Simulation summary

## H/Si(111) at a coverage of one H on every top-layer Si atom, etch step (*Si)3Si(OCH3) + H2O(g) → (*Si)2Si(OCH3)(OH) + *SiH (H2O breaking the Si-Si back bond), 1.15 nm² slab model
transition-state theory on rev-vdW-DF2//r²SCAN+rVV10 results
remark: r2SCAN+rVV10 missed its lab check on barriers
log10 of the rate of crossing the barrier in s⁻¹ (from the gas at 1 Torr, per free site, 25 °C): -23.2
log10 of the rate of crossing the barrier in s⁻¹ (from the gas at 1 Torr, per free site, 250 °C): -12.2
log10 of the rate of crossing the barrier in s⁻¹ (from the gas at 1 Torr, per free site, 600 °C): -6.2
log10 of the rate constant of crossing the barrier in s⁻¹ (from the adsorbed state, 25 °C): -17.9
log10 of the rate constant of crossing the barrier in s⁻¹ (from the adsorbed state, 250 °C): -5.5

## (100) surface of LiF, ligand transfer F* + SiH2Cl2 → Cl* + SiH2FCl, which hands Cl to a top Li atom (originally bonded to 5 F), A = 1.18 nm² per surface cell
transition-state theory on RPBE//r²SCAN+rVV10 results
remark: r2SCAN+rVV10 missed its lab check on barriers; a higher saddle may lie on the way; a lower path may exist; the saddle may be that of another motion
log10 of the rate of crossing the barrier in s⁻¹ (from the gas at 1 Torr, per free site, 150 °C): -14.9
log10 of the rate of crossing the barrier in s⁻¹ (from the gas at 1 Torr, per free site, 250 °C): -11.8
log10 of the rate of crossing the barrier in s⁻¹ (from the gas at 1 Torr, per free site, 350 °C): -9.7